Calculated properties

Task: estimate the PBEsol result for Nb12Mn3Fe (space group Fm-3).
Answer: cell volume per atom 15.9 Å3/atom

Q: What does r²SCAN give for Ti7CrGa4 (space group P63/mmc)?
A: The cell volume per atom is 15.9 Å3/atom.